{"compound": "V2CuAl", "space_group": "P4/mmm, #123", "method": "HSE06", "near-Fermi-level density of states (DOS, window half-width ≈ 0.4 eV) [states/eV per atom]": 0.633}
{"compound": "FeSi-type PdAl", "system": "vanadium-on-Pd substitution, V doping level: 6.25%", "method": "LDA", "near-Fermi-level density of states (DOS, window half-width ≈ 0.4 eV) [states/eV per atom]": 0.315, "spin polarization near the Fermi level [%]": 15.74, "total magnetization of the cell [μ_B]": 2.621, "maximum site-projected spin moment [μ_B]": 2.024}
{"compound": "RhSi2", "space_group": "C2/m, #12", "method": "r2SCAN", "near-Fermi-level density of states (DOS, window half-width ≈ 0.4 eV) [states/eV per atom]": 0.245}
{"compound": "PtSTe", "space_group": "C2/m", "system": "neutral Pt-on-Te antisite, 36-atom cell", "method": "rVV10", "near-Fermi-level density of states (DOS, window half-width ≈ 0.4 eV) [states/eV per atom]": 0.301}
{"compound": "MgIn2P2", "space_group": "P6_3/mmc, #194", "method": "r2SCAN", "near-Fermi-level density of states (DOS, window half-width ≈ 0.4 eV) [states/eV per atom]": 0.043}
{"compound": "Ta4SnC2As", "space_group": "P-6m2, #187", "system": "neutral Sn-on-As antisite defect, 32-atom host supercell", "method": "TASK", "near-Fermi-level density of states (DOS, window half-width ≈ 0.4 eV) [states/eV per atom]": 0.352}
{"compound": "BaCrNiAs2", "space_group": "I-4m2, #119", "system": "neutral Cr-on-Ni antisite defect, 25-atom host supercell", "method": "PBEsol", "remark": "doubtful", "near-Fermi-level density of states (DOS, window half-width ≈ 0.4 eV) [states/eV per atom]": 0.588, "spin polarization near the Fermi level [%]": 21.03, "total magnetization of the cell [μ_B]": 7.467, "maximum site-projected spin moment [μ_B]": 2.033}
{"compound": "Sc2Pt4AlGe", "space_group": "Amm2, #38", "system": "neutral Al-on-Pt antisite defect (next to 2 Al, 1 Ge, 4 Pt and 4 Sc), 24-atom host supercell", "method": "TM", "near-Fermi-level density of states (DOS, window half-width ≈ 0.4 eV) [states/eV per atom]": 0.342}
{"compound": "TiMo6CrN8", "space_group": "P-1, #2", "system": "neutral interstitial C atom, 32-atom host supercell", "method": "HSE06", "near-Fermi-level density of states (DOS, window half-width ≈ 0.4 eV) [states/eV per atom]": 0.247}
{"compound": "CaMgCu", "space_group": "Pbcm", "method": "HSE06", "near-Fermi-level density of states (DOS, window half-width ≈ 0.4 eV) [states/eV per atom]": 0.412}
{"compound": "Ca2RuNiGe2", "space_group": "P-4m2", "method": "vdW-DF2", "near-Fermi-level density of states (DOS, window half-width ≈ 0.4 eV) [states/eV per atom]": 0.654}
{"compound": "CaMgNiGe2", "space_group": "I-4m2, #119", "system": "Zr-on-Ca substitution, sublattice concentration 1/5", "method": "rVV10", "near-Fermi-level density of states (DOS, window half-width ≈ 0.4 eV) [states/eV per atom]": 0.356}
{"compound": "1T-ZrTe2", "space_group": "P-3m1, #164", "system": "Ti-on-Zr substitution, Ti doping level: 11.1%", "method": "HSE06+D3(BJ)", "near-Fermi-level density of states (DOS, window half-width ≈ 0.4 eV) [states/eV per atom]": 0.189}
{"compound": "BaMgGa", "space_group": "P4/nmm", "system": "Si substituting for Ga, 1 in 8", "method": "r2SCAN", "near-Fermi-level density of states (DOS, window half-width ≈ 0.4 eV) [states/eV per atom]": 0.628}
{"compound": "Ta4Nb", "space_group": "I4/m", "system": "neutral Ta-on-Nb antisite, 25-atom cell", "method": "HSE06", "near-Fermi-level density of states (DOS, window half-width ≈ 0.4 eV) [states/eV per atom]": 1.090}
{"compound": "AgGa2Se4", "space_group": "I-4, #82", "system": "Cd-on-Ga substitution (site 2 of 2), sublattice concentration 1/10", "method": "LDA", "near-Fermi-level density of states (DOS, window half-width ≈ 0.4 eV) [states/eV per atom]": 0.629}
{"compound": "CaSc4Se5", "space_group": "C2/m, #12", "method": "r2SCAN", "near-Fermi-level density of states (DOS, window half-width ≈ 0.4 eV) [states/eV per atom]": 0.480}
{"compound": "LaZnRhGe2", "space_group": "I-4m2, #119", "system": "neutral interstitial C atom, 25-atom host supercell", "method": "SG4", "near-Fermi-level density of states (DOS, window half-width ≈ 0.4 eV) [states/eV per atom]": 0.434}
{"compound": "Ta2GaC MAX phase", "space_group": "P63/mmc", "system": "Pb substituting for Ta, 1 in 16", "method": "r2SCAN", "near-Fermi-level density of states (DOS, window half-width ≈ 0.4 eV) [states/eV per atom]": 0.357}
{"compound": "Mg4La2IrCu", "space_group": "Amm2, #38", "method": "r²SCAN+D3(BJ)", "near-Fermi-level density of states (DOS, window half-width ≈ 0.4 eV) [states/eV per atom]": 0.559}
{"compound": "ordered Sn0.4Ge0.6", "space_group": "C2, #5", "method": "optPBE-vdW", "near-Fermi-level density of states (DOS, window half-width ≈ 0.4 eV) [states/eV per atom]": 0.061}
{"compound": "AgF3", "space_group": "Im-3", "method": "PBEsol", "near-Fermi-level density of states (DOS, window half-width ≈ 0.4 eV) [states/eV per atom]": 0.281}
{"compound": "Sc3Pd2Ni", "space_group": "P4/mmm, #123", "system": "Au-on-Pd substitution, sublattice concentration 1/8", "method": "LDA", "near-Fermi-level density of states (DOS, window half-width ≈ 0.4 eV) [states/eV per atom]": 0.742}
{"compound": "Mg5Y3", "space_group": "Cmmm, #65", "system": "neutral Mg self-interstitial, 32-atom host supercell", "method": "r2SCAN", "near-Fermi-level density of states (DOS, window half-width ≈ 0.4 eV) [states/eV per atom]": 0.718}